Computed values

* V2AlB6 (P6/mmm, no. 191): r2SCAN highest vibration at Γ, without the longitudinal shift 939 cm⁻¹, lowest optical vibration 166 cm⁻¹, root-mean-square frequency of the vibrations 547 cm⁻¹
* Tl4Si5O12 (C2/c, no. 15): r2SCAN energy of formation -2.4 eV per atom
* Ba2ThS4 (Pbam, no. 55): r2SCAN+rVV10 shear modulus 24 GPa, Young's modulus 62 GPa
* Ti5O (C2/c, no. 15): r2SCAN phonon-limited resistivity at 300 K along the best direction in r2SCAN, with any correction for spin-orbit coupling 69.77 μΩ cm
* Ca5Te4S (I-4m2): HSEsol energy of formation -1.7 eV per atom
* M-LiTa3O8: DD-r2SCANH with spin-orbit coupling excess of the least direct gap over the band gap by DD-r2SCANH 0.10 eV
* GaO (Imm2, no. 44): Boltzmann equation in r2SCAN share of the lattice thermal conductivity that is tunnelling between modes at 300 K by the Boltzmann equation in r2SCAN 0.20 %, ratio of the best direction's lattice thermal conductivity to the worst's at 300 K by the Boltzmann equation in r2SCAN 1.89, lattice thermal conductivity in its worst direction at 300 K by the Boltzmann equation in r2SCAN 22.82 W/(m K), mean width of the phonons, as a share of their frequency, at 300 K by the Boltzmann equation in r2SCAN 0.77 %, mean lattice thermal conductivity at 300 K by the Boltzmann equation in r2SCAN 32.72 W/(m K)
* Cd2Ge2AsP3 (C2, no. 5): AMSET without the carriers' screening of phonons (r2SCAN's bands fitted to HSE06's, with spin-orbit coupling) mobility of electrons at 300 K by AMSET 2701 cm²/(V s), peak power factor with electrons at 300 K by AMSET 8.2 μW/(cm K²), Seebeck coefficient with 10¹⁹ electrons per cm³ at 300 K by AMSET -72 μV/K, peak figure of merit with electrons at 300 K for an assumed lattice 0.21, mobility of electrons at 300 K by AMSET along the second-best axis 2546 cm²/(V s), rate at which polar phonons scatter electrons in the pure crystal at 300 K 6.0 per ps